Computed values

Formula  System  Method  Remark  Ground-state QTAIM charge of Ga [e]  Atoms-in-molecules (AIM) charge on Ga with the core vacancy present and its charge counted [e]  Extra electrons in the adsorbate's Bader volumes with the core hole relative to the ground state (overestimate of charge transfer)
amorphous InGaZnO4 surface at a coverage of 6.9 OH per nm²  Ga atom (in C2H6GaO; bonded to C and O, and to 2 O of the surface) of the adsorbed product of the step O-GaEt2* + H2O → O-GaEt(OH)* + C2H6 (earlier: GaEt3 binds at O-H and loses Et as C2H6), 0.86 nm⁻² coverage  r2SCAN on r2SCAN+rVV10 geometries  one small patch, and a learned potential made the glass; the surface is metastable, as it has a lower form; the product may have lower forms  1.66  1.98  0.35